DFT results

Q: What does r2SCAN on r2SCAN+rVV10 geometries give for a Cl atom (in Cl4W; bonded to W) of the adsorbed product of the step WCl5 → WCl4* + Cl* on bare Rh(111) (coverage 1.01 per nm²) (remark: the product may have lower forms)?
A: The net Bader charge of the chlorine atom in the ground state is -0.50 e, the Bader charge on Cl in the core-hole state, including the charge of the hole is 0.03 e and the gain in QTAIM electron population of the adsorbate due to the core hole (exaggerates the charge transfer) is 0.85.

Q: What does RPBE//r2SCAN+rVV10 give for the ligand transfer F* + Al(CH3)3 → CH3* + AlF(CH3)2, which hands CH3 to a top Zn atom (originally bonded to 5 F) on (110) ZnF2 (lateral cell area of 1.65 nm²) (remark: not checked against measurements)?
A: The energy of the most strongly bound state found relative to the separated reactants is -0.87 eV and the reaction energy from the most stable bound state found to the separated products is 0.98 eV.

Q: What does TASK give for a near-interface Ga vacancy, SiO2 on the polar faces of GaN (GaN side of interface 2, the N-face (000-1) of GaN facing SiO2, 3.9 Å in, 4 N neighbours) (remark: one site in one model; the defect moves or rebonds away from this site; not converged with the cell's size; an unsure charge correction; the same calculation in HSE06 missed its lab check)?
A: The effective correlation energy U for defect charge q = +3 is 1.07 eV and the effective correlation energy U for defect charge q = +2 is -0.02 eV.

Task: estimate the ωB97M-V/SMD//B3LYP-D4 result for the second intermediate in the aqueous oxidation of the Si-H bond of SiF3-H by H2O2 with NH3 (3 further explicit waters, etchant at 1 mol/L, its parts already together, multistep oxidation; at this point: adduct).
Answer: WBI(Si–H_leaving) 0.77, IAO partial charge of the central Si 1.70 e and IAO charge q(H) of the leaving atom -0.29 e

Q: What does r2SCAN ΔSCF on r2SCAN+rVV10 geometries give for a C atom (bonded to O and Co, and to O of the surface) of intact adsorbed CoCp(CO)2 on bare monoclinic HfO2(-111) (coverage 0.76 per nm²) (remark: not checked against measurements; less sure, as electrons probably drifted into a level that the hole pulls down)?
A: The core-level C 1s binding-energy shift (relative to C bonded to O and Co in gaseous CoCp(CO)2) is -0.71 eV and the final-state (screening) part of the C 1s shift (relative to C bonded to O and Co in gaseous CoCp(CO)2) is -1.65 eV.

Task: estimate the r2SCAN on HSE06 geometries result for Ta on Zr's site next to interstitial H in monoclinic ZrO2 (space group P21/c) (charge -1, spin 1/2, about C1 symmetry, nucleus: O with 2 Zr at 2.02 to 2.11 Å, 1 Ta at 2.09 Å and 1 H at 2.15 Å, 2.09 Å from the atom with the most spin) (remark: in a test radical the isotropic part was over 25% off the all-electron value).
Answer: ¹⁷O isotropic hyperfine coupling constant -0.68 MHz and anisotropic ¹⁷O hyperfine coupling constant b (A∥ = a + 2b) -2.66 MHz

Task: estimate the harmonic transition-state theory on rev-vdW-DF2 result for the reaction Al(acac)(CH3)2* → Al(acac)(CH3)* + CH3* on Al/Ru-terminated RuAl(110) (acac: acetylacetonate) (remark: this method missed its lab check on barriers).
Answer: log10 of the rate constant of the forward reaction in s⁻¹ at 200 °C 12.2, log10 of the rate constant of the forward reaction in s⁻¹ at 300 °C 12.3, log10 of the rate constant of the forward reaction in s⁻¹ at 400 °C 12.3, common logarithm of the rate constant of the back reaction in s⁻¹ per site, at 300 °C and unit coverages 10.9 and log10 of the fraction of gas-phase collisions with the surface that lead to reaction at 300 °C 0.0

Q: What does ωB97M(2) with measured sublimation enthalpies and rev-vdW-DF2's formation energy of the solid give for TiI4(g) + 2 SiCl4(g) + 6 H2(g) → TiSi2(s) + 8 HCl(g) + 4 HI(g) (remark: the same calculation in ωB97M-V missed its lab check)?
A: The ΔH_rxn(298 K) is 8.36 eV.

Task: estimate the LC-ωPBE-D3(BJ)/SMD//B3LYP-D4 result for the aqueous cleavage of the Hf-O bond of Hf(OH)3-OZr(OH)3 (a cluster model of doped or mixed HfO2) by F⁻ (3 additional explicit waters, etchant concentration 1 mol/L, via initial coordination of the entering group to the metal) (remark: this method missed its lab check; includes the metal's uptake of water; the metal may hold too few waters; forms with a further bridge, which can be much lower, were left out).
Answer: relative Gibbs energy of the pre-reactive complex (25 °C, separated reactants as zero) -49.8 kJ/mol, Gibbs free energy of the first transition state (Hf-F bond formation) relative to the separated reactants at 25 °C -30.3 kJ/mol, G(intermediate) − G(separated reactants) at 25 °C (bond intact, new non-aqua ligand on the metal) -113.6 kJ/mol and Gibbs energy of the Hf–O cleavage transition state (TS2) at 25 °C measured from the reactants at infinite separation -56.1 kJ/mol

Q: What does DFT (r2SCAN) give for an In atom (bonded to 5 O; 3.96 Å from the defect) at an O vacancy (charge 0; the missing O was bonded to 1 In and 2 Ga; nearest metals Ga at 1.8 Å, In at 1.8 Å, Ga at 2.6 Å, Ga at 3.3 Å and Ga at 3.3 Å) in amorphous oxide with a metal composition of In:Ga:Zn = 1:4:1 (remark: not checked against measurements; a learned potential made the glass; with the core hole its sign may differ)?
A: The initial-state In 1s core-level shift (CLS) from the mean In binding energy in the defect-free film is -0.35 eV and the initial-state In 1s core-level binding energy shift relative to the same atom in the defect-free structure is 0.01 eV.

Q: What does rev-vdW-DF2 give for SiClI(ads) on Mo5Si3(110) with Si termination?
A: The net atoms-in-molecules (AIM) charge of the adsorbate is -0.27 e, the ΔΦ (after minus before adsorption) at one adsorbate per 1.01 nm² is 0.46 eV and the highest harmonic wavenumber of the adsorbate is 490 1/cm.

Q: What does DFT (r2SCAN) give for B diffusion along the Σ19 (116)[1-10] symmetric tilt grain boundary in bcc W (remark: this method missed its lab check)?
A: The B interstitial migration barrier along [1-10] is 1.52 eV.